Simulation summary

crystal  symmetry  method  result
CsPrS2  R-3m  r2SCAN+rVV10  mean on site force constant (Cs) 34 N/m; mean on site force constant (Pr) 123 N/m; mean on site force constant (S) 82 N/m
orthorhombic Al$_4$BaS$_7$  #31  DFT-r2SCAN  mean on site force constant (Ba) 25 N/m; mean on site force constant (Al) 215 N/m; mean on site force constant (S) 153 N/m
trigonal PtSSe  #156  r2SCAN+rVV10  mean on site force constant (Pt) 313 N/m; mean on site force constant (Se) 178 N/m; mean on site force constant (S) 159 N/m
cubic sodium metaantimonate  #227  DFT-r2SCAN  mean on site force constant (Na) 32 N/m; mean on site force constant (Sb) 607 N/m; mean on site force constant (O) 241 N/m
rhombohedral GdKTe$_2$  #166  r2SCAN+rVV10  mean on site force constant (K) 32 N/m; mean on site force constant (Gd) 96 N/m; mean on site force constant (Te) 74 N/m
orthorhombic Cl$_5$NaSn$_2$  #58  r2SCAN+rVV10  mean on site force constant (Na) 32 N/m; mean on site force constant (Sn) 82 N/m; mean on site force constant (Cl) 52 N/m
hexagonal LaPd$_5$  #191  DFT-r2SCAN  mean on site force constant (La) 54 N/m; mean on site force constant (Pd) 134 N/m
euclase (AlBeHO$_5$Si)  -  DFT-r2SCAN  mean on site force constant (Be) 267 N/m; mean on site force constant (Al) 335 N/m; mean on site force constant (H) 286 N/m; mean on site force constant (Si) 748 N/m; mean on site force constant (O) 379 N/m
SrSeO4  Cmcm  DFT-r2SCAN  mean on site force constant (Sr) 107 N/m; mean on site force constant (Se) 975 N/m; mean on site force constant (O) 262 N/m
Sr-åkermanite (distrontium magnesium disilicate)  #113  DFT-r2SCAN  mean on site force constant (Sr) 112 N/m; mean on site force constant (Mg) 233 N/m; mean on site force constant (Si) 757 N/m; mean on site force constant (O) 295 N/m
monoclinic CaI$_4$Sn  #12  r2SCAN+rVV10  mean on site force constant (Ca) 68 N/m; mean on site force constant (Sn) 54 N/m; mean on site force constant (I) 43 N/m
monoclinic O$_7$Ta$_2$Th  #12  DFT-r2SCAN  mean on site force constant (Th) 259 N/m; mean on site force constant (Ta) 522 N/m; mean on site force constant (O) 230 N/m
monoclinic CuLaSe$_2$  #10  r2SCAN+rVV10  mean on site force constant (La) 126 N/m; mean on site force constant (Cu) 48 N/m; mean on site force constant (Se) 99 N/m
orthorhombic CuO$_2$Pt  #53  DFT-r2SCAN  mean on site force constant (Cu) 204 N/m; mean on site force constant (Pt) 419 N/m; mean on site force constant (O) 263 N/m
tetragonal Ba$_4$O$_{10}$Zr$_3$  #139  DFT-r2SCAN  mean on site force constant (Ba) 95 N/m; mean on site force constant (Zr) 345 N/m; mean on site force constant (O) 146 N/m
cubic F$_3$PdTl  #221  DFT-r2SCAN  mean on site force constant (Tl) 22 N/m; mean on site force constant (Pd) 245 N/m; mean on site force constant (F) 74 N/m